Computed values

| crystal | space group | case | functional | remark | static dielectric constant | observed |
|---|---|---|---|---|---|---|
| gamma-TaNO | - | -1.2% biaxial strain in the (100) plane | r²SCAN | - | 32 | - |
| ZnHfN2 | I-42d, tetragonal | - | r2SCAN+D3(BJ) | - | 11 | - |
| KNa2VSe4 | I-42m, tetragonal | - | r²SCAN | doubtful | 10 | - |
| CsLi2F3 | I4/mmm | - | r²SCAN | - | 12 | - |
| CaY2SnO6 | R3, rhombohedral | - | PBEsol | - | 13 | - |
| ordered In0.25Al0.75P | P3m1, trigonal | - | r²SCAN | - | 10 | - |
| LaSe2 | Immm | +0.75% biaxial strain in the (010) plane | PBEsol | doubtful | 16 | - |
| tetragonal scheelite BiVO4 | - | - | r²SCAN | - | 75 | BiVO4 (monoclinic scheelite): static permittivity 68 (ceramic, at microwave frequency) |
| KNa5H4F2 | Cmmm, orthorhombic | - | r²SCAN | - | 11 | - |
| SrCaSbI | R3m | - | PBEsol | - | 13 | - |
| Mg2Zn2STe3 | Pmm2 | +3% uniaxial strain along [100] | r2SCAN+D4 | - | 10 | - |
| P2O3 | Fdd2 | - | r²SCAN | - | 5 | P2O3 (P21/m): static permittivity 3.2 (295 K, solid at melting point, slightly impure sample) |